We ran DFT-HSE06 on the (110) surface of Mg4ScRh5 (space group P4/mmm) (4.4 Å film) (remark: doubtful: it includes the strain energy of another functional's geometry) and found that its surface energy per unit area is 1.67 J/m².
When a (1 1 0)-oriented ZnCo2Si surface (space group #123) (7.6 Å film) is calculated with optPBE-vdW (remark: doubtful: it includes the strain energy of another functional's geometry), the surface energy per unit area is 1.79 J/m².
We ran HSE12s on a (1 0 0)-oriented TiLaGe surface (space group #129) (4.1 Å film) (remark: doubtful: it includes the strain energy of another functional's geometry) and found that its surface energy per unit area is 1.16 J/m².
We ran DFT-PBEsol on a (0 1 0)-oriented Sn5S6 surface (space group #12) (11.2 Å film) and found that its surface energy per unit area is 0.48 J/m².